| Formula | System | Theory | Remark | Peak cross-section of the O K-edge absorption (1st of 3 peaks) [Mb] | Peak cross-section of the O K-edge absorption (2nd of 3 peaks) [Mb] | Peak cross-section of the O K-edge absorption (3rd of 3 peaks) [Mb] |
|---|---|---|---|---|---|---|
| amorphous oxide with a metal composition of In:Ga:Zn = 3:2:1 | O atom (neighbours Ga at 1.84 Å (which has 4 O), Zn at 1.96 Å (4 O), In at 2.04 Å (4 O); 2.72 Å from the defect) at an O vacancy (charge +2; the missing O was bonded to 2 In and 1 Zn; nearest metals In at 2.3 Å, In at 2.6 Å, Zn at 2.8 Å, Ga at 2.9 Å and Ga at 3.4 Å), 1 eV line broadening, absolute energy scale set by the measured peak of ZnO | r2SCAN with a full core hole | not checked against measurements; a learned potential made the glass | 1.08 | 0.93 | 0.48 |